Computed values

CdBi₂PbO₆ (cadmium bismuth lead oxide) (R3), fluorine-on-oxygen substitution (site 1 of 2), 1 in 24 by PBEsol -> total magnetic moment per cell 1 Bohr magnetons, max. atomic spin moment ms 0.175 Bohr magnetons
Mg₂OS (Pmmn), neutral magnesium self-interstitial, 32-atom cell by AM05 (remark: doubtful: the moment doesn't fit the electron count, so bands are partly filled on this k-mesh) -> total magnetic moment per cell 0.740 Bohr magnetons, max. atomic spin moment ms 0.081 Bohr magnetons
Ni-Cu compound NiCu (R-3m), cobalt-on-nickel substitution (next to 3 Cu and 9 Ni), 6.25% Co by r2SCAN (remark: doubtful: the k-mesh, or the interpolation on it, may be too coarse) -> total magnetic moment per cell 9.758 Bohr magnetons
RbGaBr6 (P1), S substituting for Br (site 3 of 6), 1 in 18 by LDA -> total magnetic moment per cell 1 Bohr magnetons, max. atomic spin moment ms 0.367 Bohr magnetons
Hf3ZrS5Te3 (Pm), neutral S vacancy (site 2 of 5), 24-atom cell by rVV10 (remark: doubtful: the moment doesn't fit the electron count, so bands are partly filled on this k-mesh) -> total magnetic moment per cell 1.614 Bohr magnetons, max. atomic spin moment ms 0.243 Bohr magnetons
alpha-NiMoO₄, iron-on-nickel substitution (site 2 of 2), 1 in 4 by LDA -> total magnetic moment per cell 10 Bohr magnetons, max. atomic spin moment ms 3.621 Bohr magnetons
2H-BaNiO₃ (P6₃/mmc), molybdenum-on-nickel substitution, 12.5% Mo by r2SCAN -> total magnetic moment per cell 2 Bohr magnetons, max. atomic spin moment ms 0.765 Bohr magnetons
MgNi₄O₈ (magnesium nickel oxide) (R-3m), nitrogen-on-oxygen substitution (3-fold site), 12.5% N by r2SCAN (remark: doubtful: the moment doesn't fit the electron count, so bands are partly filled on this k-mesh) -> total magnetic moment per cell 1.194 Bohr magnetons, max. atomic spin moment ms 1.073 Bohr magnetons
NaPbIrH₆ (sodium lead iridium hydride) (F-43m), antimony-on-lead substitution, 1 in 4 by r2SCAN -> total magnetic moment per cell 1 Bohr magnetons, max. atomic spin moment ms 0.194 Bohr magnetons
Mn3Al9Si (P63/mmc), Pb substituting for Al (13-fold site), 1 in 18 by vdW-DF2 (remark: doubtful: the moment doesn't fit the electron count, so bands are partly filled on this k-mesh) -> total magnetic moment per cell 6.539 Bohr magnetons, max. atomic spin moment ms 1.369 Bohr magnetons
Rb₂ThSnS₄ (rubidium thorium tin sulfide) (P2/m), strontium-on-rubidium substitution (site 2 of 2), 1 in 8 by r2SCAN+rVV10 (remark: doubtful) -> total magnetic moment per cell 0.333 Bohr magnetons, max. atomic spin moment ms 0.044 Bohr magnetons
TaP (tantalum phosphide) (I4₁md), manganese-on-tantalum substitution, 25% Mn by PBEsol (remark: doubtful: the cell isn't fully relaxed) -> total magnetic moment per cell 0.169 Bohr magnetons, max. atomic spin moment ms 0.252 Bohr magnetons